crystal, symmetry, system, theory, remark, result
tetragonal LaScSi(100) surface, "I4/mmm, No. 139", 8.7 Å thick, DFT-PBE, -, electronic density of states near the Fermi level (within about 0.2 eV) 1.491 states/eV per atom
YTiSi, P4/nmm, "(100) surface, 8.1 Å film", DFT-PBE, -, electronic density of states near the Fermi level (within about 0.2 eV) 0.961 states/eV per atom; spin polarization near the Fermi level -8.03 %; largest local spin magnetic moment μ_spin 0.550 Bohr magnetons
tetragonal Al4Sr(100) surface, "I4/mmm, No. 139", 6.6 Å thick, DFT-PBE, doubtful, electronic density of states near the Fermi level (within about 0.2 eV) 0.559 states/eV per atom
cubic Al(110) surface, "Fm-3m, No. 225", 5.7 Å thick, vdW-DF-cx, doubtful, electronic density of states near the Fermi level (within about 0.2 eV) 0.259 states/eV per atom
NiTeSe, P3m1, "(11-20) surface, 9.2 Å film", DFT-PBEsol, -, electronic density of states near the Fermi level (within about 0.2 eV) 0.514 states/eV per atom
NiSi, -, "thin film exposing the (001) face, t ≈ 8 Å, outermost Si atoms replaced with Al", rev-vdW-DF2, -, electronic density of states near the Fermi level (within about 0.2 eV) 0.414 states/eV per atom
orthorhombic CoCuPt2(110) surface, "Pmmm, No. 47", 6.5 Å thick, DFT-r2SCAN, -, electronic density of states near the Fermi level (within about 0.2 eV) 0.645 states/eV per atom; largest local spin magnetic moment μ_spin 2.258 Bohr magnetons
trigonal MoN2V, "P-3m1, No. 164", -, DFT-r2SCAN, -, electronic density of states near the Fermi level (within about 0.2 eV) 0.463 states/eV per atom; average Fermi velocity 4.975 10⁵ m/s
orthorhombic Co2NiSi6, "Immm, No. 71", -, DFT-r2SCAN, -, electronic density of states near the Fermi level (within about 0.2 eV) 0.228 states/eV per atom
fcc Cu(001) surface, -, 3.6 Å thick, WC, -, electronic density of states near the Fermi level (within about 0.2 eV) 0.339 states/eV per atom
Pd2Si2Th, -, "thin film exposing the (100) face, t ≈ 10 Å, outermost Pd atoms replaced with Mn", DFT-PBEsol, -, electronic density of states near the Fermi level (within about 0.2 eV) 0.761 states/eV per atom; spin polarization near the Fermi level -10.81 %; largest local spin magnetic moment μ_spin 2.731 Bohr magnetons
rock-salt CNb(001) surface, -, 11.2 Å thick, DFT (LDA), -, electronic density of states near the Fermi level (within about 0.2 eV) 0.379 states/eV per atom
MoW2, -, "thin film exposing the (001) face, t ≈ 14 Å, outermost W atoms replaced with Ru", DFT-PBE, -, electronic density of states near the Fermi level (within about 0.2 eV) 0.768 states/eV per atom
Ag, Fm-3m, "(111) surface, 4.7 Å film", DFT-r2SCAN, doubtful, electronic density of states near the Fermi level (within about 0.2 eV) 0.285 states/eV per atom
tetragonal C2Hf3N2Ti, "P4mm, No. 99", -, DFT-r2SCAN, -, electronic density of states near the Fermi level (within about 0.2 eV) 0.234 states/eV per atom
tetragonal FeNi(100) surface, "P4/nmm, No. 129", 7.5 Å thick, DFT-PBE, -, electronic density of states near the Fermi level (within about 0.2 eV) 1.103 states/eV per atom; spin polarization near the Fermi level -69.27 %; largest local spin magnetic moment μ_spin 2.855 Bohr magnetons
orthorhombic HfNbO4(100) surface, "Pmmn, No. 59", 3.6 Å thick, DFT-PBE, -, electronic density of states near the Fermi level (within about 0.2 eV) 0.214 states/eV per atom
AsMn2, -, "thin film exposing the (100) face, t ≈ 7 Å, outermost Mn atoms replaced with Fe", DFT-PBEsol, -, electronic density of states near the Fermi level (within about 0.2 eV) 0.848 states/eV per atom; spin polarization near the Fermi level -15.64 %; largest local spin magnetic moment μ_spin 3.295 Bohr magnetons
tetragonal Ge2Th3(101) surface, "P4/mbm, No. 127", 5.5 Å thick, DFT-r2SCAN, -, electronic density of states near the Fermi level (within about 0.2 eV) 1.118 states/eV per atom
monoclinic Ge2Si2TaTi(100) surface, "C2, No. 5", 4.3 Å thick, DFT-PBE, -, electronic density of states near the Fermi level (within about 0.2 eV) 0.464 states/eV per atom
trigonal CNNb2(10-10) surface, "P-3m1, No. 164", 5.2 Å thick, LDA (VWN), -, electronic density of states near the Fermi level (within about 0.2 eV) 0.430 states/eV per atom
monoclinic Se4SnV, "C2/m, No. 12", -, DFT (LDA), -, electronic density of states near the Fermi level (within about 0.2 eV) 0.601 states/eV per atom; spin polarization near the Fermi level 31.93 %; largest local spin magnetic moment μ_spin 0.903 Bohr magnetons
tetragonal Ge2LaNi2, "I4/mmm, No. 139", -, DFT-PBEsol, -, electronic density of states near the Fermi level (within about 0.2 eV) 0.795 states/eV per atom
monoclinic Nb2W3(110) surface, "C2/m, No. 12", 12.8 Å thick, DFT-PBEsol, -, electronic density of states near the Fermi level (within about 0.2 eV) 0.666 states/eV per atom
trigonal As2CoNi(11-20) surface, "P-3m1, No. 164", 3.6 Å thick, DFT-PBE, -, electronic density of states near the Fermi level (within about 0.2 eV) 0.488 states/eV per atom
CrB-type NbB, Cmcm, "(001) surface, 9.5 Å film", DFT-PBE, -, electronic density of states near the Fermi level (within about 0.2 eV) 0.306 states/eV per atom
orthorhombic BFeNi, "Ima2, No. 46", -, DFT (LDA), -, electronic density of states near the Fermi level (within about 0.2 eV) 0.774 states/eV per atom; spin polarization near the Fermi level -40.60 %; largest local spin magnetic moment μ_spin 2.046 Bohr magnetons
monoclinic Cu5Mn(001) surface, "P2/m, No. 10", 12.7 Å thick, DFT-PBEsol, -, electronic density of states near the Fermi level (within about 0.2 eV) 0.438 states/eV per atom; spin polarization near the Fermi level -27.11 %; largest local spin magnetic moment μ_spin 3.561 Bohr magnetons
cubic AuGaLi2(110) surface, "F-43m, No. 216", 10.9 Å thick, DFT (LDA), -, electronic density of states near the Fermi level (within about 0.2 eV) 0.354 states/eV per atom
orthorhombic Si4TiV(110) surface, "F222, No. 22", 6.1 Å thick, DFT-PBEsol, -, electronic density of states near the Fermi level (within about 0.2 eV) 0.862 states/eV per atom
monoclinic S4TiV, "P2/m, No. 10", -, PBE+D3(BJ), -, electronic density of states near the Fermi level (within about 0.2 eV) 0.570 states/eV per atom
CSi3, P3m1, "(11-20) surface, 5.1 Å film", DFT-r2SCAN, -, electronic density of states near the Fermi level (within about 0.2 eV) 0.108 states/eV per atom